Computed values

Calculations on Bi₂O₈PdPt (P2/m) with PET-OMat-S (machine-learned potential) (remark: without LO-TO splitting) yield a highest Γ-point phonon frequency of 596 1/cm.
With Stillinger-Weber (force field), we obtain for CdSe (P4₂/mnm) (+4.5% biaxial strain parallel to (100)) an energy difference ΔE with respect to the unstrained lattice of 29.81 meV per atom and an avg. in-plane stress (+ = tension) of 3.484 GPa.
Calculations on CuLa₂O₄ (I4/mmm) (same cell size and shape as Nd₂CuO₄) with GGA-PBEsol yield a mean nearest-neighbour distance of 2.148 Å and a mean bond length between the La site and its 8 nearest neighbours of 2.447 Å.
Calculations on ilmenite CdO₃Sn (R-3) (uniaxial strain ∥ [1-100]: -2.4%) with HSE yield a calculated smallest direct gap of 2.889 eV, an energy difference ΔE with respect to the unstrained lattice of 4.319 meV per atom and a tension-positive uniaxial stress of -4.395 GPa. Measurements on unstrained CdO3Sn (ilmenite, R-3) find a band gap of 3.07 eV.
Calculations on O₄WZn (P2/c) with GGA-PBEsol yield a Θ_D (elastic) of 404.1 K.
Calculations on KLiMoO₄ (I-4) (same cell size and shape as KLiCrO₄) with TASK yield a calculated smallest direct gap of 5.747 eV.
Calculations on Ga₂GeO₆Zn (R3) with WC (remark: doubtful: it includes the strain energy of another functional's geometry) yield a formation energy of -1.76 eV per atom.
Calculations on Au₂Cu (Cmcm) with r²SCAN yield a volumetric mass density of 16.16 g cm⁻³, a mean nearest-neighbour distance of 2.675 Å, a lattice constant a of 3.637 Å, a b lattice parameter of 12.38 Å and a cell parameter along the c axis of 4.179 Å.
With GGA-PBEsol, we obtain for AlAs₄Ga₂In (P-42m) a calculated smallest direct gap of 0.433 eV.
Calculations on Li2TeCl6 (P-31m) (P-31m order with 67% unlike pairs) with HSE12 yield a calculated bandgap energy of 3.68 eV.
With BLYP, we obtain for ordered La₃In₀.₅Ga₀.₅ (P-6m2) (at 2 GPa) a mean density of states in a window of roughly ±0.2 eV centred on E_F of 1.222 states/eV per atom.
With MACE-MPA-0 (machine-learned potential), we obtain for GeS (P2₁/m) (remark: doubtful: it includes the strain energy of another functional's geometry) a formation energy of -0.22 eV per atom. Experiment gives GeS (Pnma) a formation enthalpy of -69 kJ/mol (298 K).
With rev-vdW-DF2, we obtain for Cl₄Os (Cmmm) (+2% biaxial strain parallel to (001)) a total magnetic moment per atom of 0.00 Bohr magnetons per atom.
Calculations on TlIrS2 (P63/mmc) with PET-OMat-S (machine-learned potential) yield a lowest Γ-point phonon frequency excluding acoustic modes (imaginary reported as negative) of 20.05 1/cm.
With GGA-PBEsol, we obtain for Al₄Co₃Fe (P4/mmm) a calculated bandgap energy of 0.00 eV.
Calculations on C₂H₆Cd (P2₁/c) (at 4 GPa) with r²SCAN+D3(BJ) yield a lattice constant a of 6.480 Å, a b lattice parameter of 7.212 Å, a cell parameter along the c axis of 6.886 Å, a volumetric mass density of 3.231 g cm⁻³, a mean nearest-neighbour distance of 1.202 Å and a smallest first-neighbour distance of hydrogen of 1.085 Å.
With r²SCAN, we obtain for S₂Sc₂Te (Immm) (+1.5% biaxial strain parallel to (001)) a mean atomic volume of 25.7 Å^3/atom.
Calculations on BrI₃Na₂Sn (I4mm) (at 6 GPa) with PBEsol+D3(BJ) (remark: doubtful: the gap is so narrow that the bands may be crossed or inverted) yield a calculated bandgap energy of 0.11 eV.
With HSE06+D3, we obtain for Al₃In₃Se₂Te₄ (Cm) (+0.5% biaxial strain parallel to (001)) a calculated bandgap energy of 1.91 eV.
With r²SCAN, we obtain for Pb₄SeSnTe₄ (I4/mmm) an absorption edge at α = 10 μm⁻¹ of 1.337 eV, a reflectance (589 nm) of 62.98 %, a refractive index n (λ = 589 nm) of 6.092, an imaginary part of the refractive index at 589 nm of 3.941, a refractive index n (λ = 193 nm) of 1.266 and an imaginary part of the refractive index at 193 nm of 1.222.
With GGA-PBEsol, we obtain for CaGa₂S₄ (I422) a calculated bandgap energy of 2.46 eV. In the lab, CaGa2S4 (orthorhombic, Fddd) shows a band gap of 4.2 eV.
Calculations on GaRbTe₂ (Ama2) with GGA-PBEsol yield a lowest Γ-point phonon frequency excluding acoustic modes (imaginary reported as negative) of 21.90 1/cm.
With r²SCAN, we obtain for BiInSb₂Te₆ (Imm2) (sheared by +1.2% between the [001] and [010] axes) a mean density of states in a window of roughly ±0.2 eV centred on E_F of 0.440 states/eV per atom, an energy difference ΔE with respect to the unstrained lattice of 0.002 meV per atom and a τ of 0.020 GPa.
Calculations on Ge₂Y (I4₁/amd) with PET-OMat-S (machine-learned potential) yield an incompressibility of 66 GPa.